At the HSE level, the (110) facet of HgO₂Rb₂ (I4/mmm) (11.6 Å thin film) shows a calculated band gap of 3.49 eV.
At the r²SCAN level, Ge substituting for Si (Ge_Si) (site 4 of 4) in Hf₂NiPdSi₄ (Pm) (site fraction 1/16) shows a density of states N(E) averaged over approximately EF ± 0.4 eV of 0.443 states/eV per atom.
At the GGA-PBEsol level, the (101) facet of AsBaSc (P4/nmm) (4.0 Å thin film) shows a density of states N(E) averaged over approximately EF ± 0.2 eV of 1.632 states/eV per atom.
According to r²SCAN, the (11-20) surface of AuCrTe2 (R-3m) (5.9 Å film) has a work function φ of 5.11 eV.